* Ca2Pd2Ag (space group C2/c, #15): r2SCAN spectral width of the indefinite-permittivity range 0.00 eV, mean interband ε″ (800–2500 nm) 29
* BaRuAs (space group P4/nmm, #129): r²SCAN+rVV10 mean interband ε″ (800–2500 nm) 16